First-principles data

Q: What does r²SCAN+rVV10 give for GaS₃Sc (space group Pnma)?
A: The bulk modulus K is 40 GPa.

Q: What does r²SCAN+rVV10 give for La3RhTe3 (space group I4132)?
A: The bulk modulus K is 39 GPa.

Q: What does r2SCAN give for NiO₃V (space group Cmcm)?
A: The bulk modulus K is 132 GPa.

Task: estimate the r2SCAN result for AlIrMo₂O₁₂Y₂ (space group P2₁).
Answer: bulk modulus K 181 GPa

Task: estimate the PBEsol result for B₈FMg₂Sc₆ (space group P3m1).
Answer: bulk modulus K 115 GPa

Q: What does r2SCAN give for ordered Ba₀.₅Sr₀.₅C₂ (space group C2)?
A: The bulk modulus K is 44 GPa.

Task: estimate the r2SCAN result for Fe3Ga2Te2 (space group C2/m).
Answer: bulk modulus K 29 GPa

Task: estimate the r²SCAN+rVV10 result for NbTa₂Te₂ (space group I4/mmm).
Answer: bulk modulus K 68 GPa